Calculated properties

At the rev-vdW-DF2 level, an ordered monolayer of the sulfonic acid C8H18O3S (R-SO3H → RSO3* + ½ H2, R = octyl) on bare Al(111) (3.63 molecules per nm², 1 per cell) shows a total number of gauche linkages in the tails of 0 per cell, an average number of bonds anchoring the adsorbate to the surface of 2 per molecule and an average distance from the adsorbate's O to the surface Al atoms it is bonded to of 1.94 Å. According to rev-vdW-DF2, an ordered monolayer of the carboxylic acid C12H25NO2 (R-COOH → RCOO* + H*, R = 11-aminoundecyl, H* on a surface anion) on uncoated rutile-phase SnO2(110) (3.11 molecules/nm², 2 per cell) (remark: sensitive to the slab's thickness) has a total number of gauche linkages in the tails of 0 per cell, an average number of bonds anchoring the adsorbate to the surface of 1.5 per molecule and an average distance from the adsorbate's O to the surface Sn atoms it is bonded to of 2.17 Å.